First-principles data

According to r2SCAN+rVV10, Ca₃Pm₃Tl₂ON [R3m] has a lowest optical phonon frequency at Γ of -38 1/cm and a highest Γ-point phonon frequency without LO–TO splitting of 412 1/cm.

At the r2SCAN+rVV10 level, TaCo₃CuAs₄ [Pm] shows a largest atomic magnetic moment of 0.92 μ_B, a saturation magnetic polarisation J_s of 0.00 T, an absolute DOS spin polarization at E_F of 0.00 % and an energy by which FM order is favored over the best competing order of -13 meV per magnetic atom.

At the r2SCAN+rVV10 level, V2SiSe5 [R-3m] (remark: the magnetic order is undecided) shows a magnetic moment per atom of 0.50 μB/atom.

According to r2SCAN+rVV10, NiAs2S4 [P-1] has a calculated density of 3.61 g/cm3, an energy relative to competing phases of 61 meV per atom and a cohesive energy (E_coh) of 3.56 eV atom⁻¹.

According to r2SCAN+U, NaCuMnGeO₄ [I4̄] has a bulk modulus K of 95 GPa.

At the r2SCAN+rVV10 level, RhTiS₃ [R3̄] shows a cell volume per atom of 17.2 Å³/atom.

At the r2SCAN level, CaZnHf₂N₄ [P6₃mc] shows a cell volume per atom of 12.6 Å³/atom.

According to r2SCAN, PaReN₃ [Pnma] has a bulk modulus K of 282 GPa.

According to r2SCAN, Ca₂Fe₆O₁₁ [R3̄m] has a G of 28 GPa and a modulus of elasticity of 76 GPa.

According to r2SCAN, CaMgFeTe₃ [P4mm] has a heat of formation of -0.73 eV atom⁻¹.

At the r2SCAN level, LaMgCu₄ (100) [F4̄3m] shows an E_surf of 1.17 J/m².

At the r2SCAN level, Y₂HfO₅ [C2/m] shows a calculated density of 6.46 g/cm3 and a cohesive energy (E_coh) of 7.43 eV atom⁻¹.

At the r2SCAN+rVV10 level, Cu₃Si [Pmmn] shows a cell volume per atom of 11.5 Å³/atom.

At the r2SCAN+rVV10 level, BiSc₂F₃ [Cmcm] shows a calculated density of 5.70 g/cm3, an energy relative to competing phases of 113 meV per atom, a cohesive energy (E_coh) of 5.30 eV atom⁻¹ and a D(E_F) of 0.04 per eV per atom.

At the r2SCAN+U level, BeMnO₂ [I4̄2d] shows a magnetic moment per atom of 0.00 μB/atom.

At the r2SCAN+rVV10 level, ScAlZrSe₅ [P1̄] shows a computed lowest direct bandgap of 0.84 eV.

According to r2SCAN+rVV10, Li₂SrF₄ [I4̄] has a cell volume per atom of 12.6 Å³/atom.

According to HSE06, Bi₂Se₃ [P6₃/m] has a computed lowest direct bandgap of 1.51 eV. Experiment gives Bi2Se3 (R-3m) a band gap of 0.29 eV.

According to r2SCAN, MnFeSi₄ [P4/mmm] has a calculated density of 4.94 g/cm3, a cohesive energy (E_coh) of 4.65 eV atom⁻¹ and a D(E_F) of 0.28 per eV per atom.

At the r2SCAN+U level, farringtonite-type Co₃(PO₄)₂ shows a mean discharge potential against lithium with a lower cut-off of 1.5 V of 2.68 V, a Li storage capacity down to 1.5 V of 438 mAh/g, a relative volume change upon reaction with lithium down to 1.5 V of 16 % and a maximum relative contribution of cobalt reduction to the capacity of 100 %.

According to r2SCAN, GaPa₄Se₃ [Pm3̄m] has a calculated density of 10.54 g/cm3, an energy relative to competing phases of 54 meV per atom, a cohesive energy (E_coh) of 5.54 eV atom⁻¹ and a D(E_F) of 1.48 per eV per atom.

At the HSE06 level, CsSrI₃ [Cmcm] shows a computed energy band gap of 4.84 eV.

According to r2SCAN, Ni₂VSb [P6₃/mmc] has a magnetic moment per atom of 0.00 μB/atom.

According to r2SCAN, Mo₉Ge [R3̄m] (spin-paired calculation) has a heat of formation of 0.00 eV atom⁻¹.

At the r2SCAN level, Cr₃Ni₃C [Fd3̄m] shows a calculated density of 7.48 g/cm3, an energy relative to competing phases of 62 meV per atom, a cohesive energy (E_coh) of 4.52 eV atom⁻¹ and a D(E_F) of 0.90 per eV per atom.

According to r2SCAN+U+rVV10, VSbO4Se [P4/nmm] (remark: the magnetic order is undecided) has a largest atomic magnetic moment of 0.11 μ_B, a saturation magnetic polarisation J_s of 0.01 T and an absolute DOS spin polarization at E_F of 38 %.

At the r2SCAN level, Be₂B₆O₁₁ [P1̄] shows a cell volume per atom of 7.1 Å³/atom.

At the r2SCAN level, K₆MgSi₈ [P2₁2₁2₁] shows a magnetic moment per atom of 0.00 μB/atom.

At the r2SCAN+rVV10 level, Cu2Sn2O5 [P1] shows a heat of formation of -1.42 eV atom⁻¹.

At the r2SCAN+rVV10 level, ZnBe2Se3 [Cmc21] shows a heat of formation of -0.89 eV atom⁻¹.

According to r2SCAN, SmCr₂Si₂ [P4/mmm] has a calculated density of 5.86 g/cm3, an energy relative to competing phases of 43 meV per atom and a D(E_F) of 0.32 per eV per atom.

At the r2SCAN+rVV10 level, BaZr(BO₃)₂ [R3̄] shows a heat of formation of -3.22 eV atom⁻¹.